r²SCAN+rVV10 gives CaCl4InRb (I4mm) a mean Bader atomic volume of rubidium of 28.9 Å^3, a mean Bader atomic volume of calcium of 12.4 Å^3, a mean Bader atomic volume of indium of 35.6 Å^3 and a mean Bader atomic volume of chlorine of 35.1 Å^3.
DFT-r2SCAN predicts that Ga3Ge (Pm-3m) has a mean Bader atomic volume of gallium of 17.5 Å^3 and a mean Bader atomic volume of germanium of 20.0 Å^3.
r²SCAN+rVV10 gives BiCeK2Se4 (P2/m) a mean Bader atomic volume of potassium of 21.6 Å^3, a mean Bader atomic volume of cerium of 21.4 Å^3, a mean Bader atomic volume of bismuth of 24.1 Å^3 and a mean Bader atomic volume of selenium of 38.9 Å^3.
DFT-r2SCAN predicts that Cu4NbTi (Immm) has a mean Bader atomic volume of titanium of 10.2 Å^3, a mean Bader atomic volume of niobium of 14.6 Å^3 and a mean Bader atomic volume of copper of 13.7 Å^3.
DFT-r2SCAN gives RuPt5 (C2/m) a mean Bader atomic volume of ruthenium of 13.2 Å^3 and a mean Bader atomic volume of platinum of 15.4 Å^3.
DFT-r2SCAN predicts that Ba2Ga5SnSr3 (P-6m2) has a mean Bader atomic volume of barium of 30.9 Å^3, a mean Bader atomic volume of strontium of 21.3 Å^3, a mean Bader atomic volume of gallium of 26.6 Å^3 and a mean Bader atomic volume of tin of 59.3 Å^3.
DFT-r2SCAN predicts that Ga5MgRu6 (Immm) has a mean Bader atomic volume of magnesium of 4.8 Å^3, a mean Bader atomic volume of ruthenium of 17.2 Å^3 and a mean Bader atomic volume of gallium of 11.4 Å^3.
r²SCAN+rVV10 gives ZnBeTe2 (Pmc21) a mean Bader atomic volume of zinc of 16.4 Å^3, a mean Bader atomic volume of beryllium of 3.1 Å^3 and a mean Bader atomic volume of tellurium of 40.6 Å^3.